{"formula": "Ti4Rh3", "sg": "R-3", "case": "neutral Rh vacancy, 28-atom cell, Rh-rich", "xc": "r2SCAN", "E_f [eV]": 2.27}
{"formula": "Sr3PdGa3", "sg": "P-1", "case": "point defect Va_Ga^× (next to 1 Ga and 1 Pd), 28-atom cell, μi = μi(pure element)", "xc": "r2SCAN", "E_f [eV]": 1.07}
{"formula": "MnFeAl12", "sg": "Amm2", "case": "point defect Va_Al^× (next to 9 Al, 1 Fe and 1 Mn), 28-atom cell, μi = μi(pure element)", "xc": "r2SCAN", "E_f [eV]": 1.62}
{"formula": "CaSc2In9", "sg": "P4/mmm", "case": "point defect H_i^×, 24-atom cell, μi = μi(pure element)", "xc": "r²SCAN+D3(BJ)-ATM", "E_f [eV]": 0.49}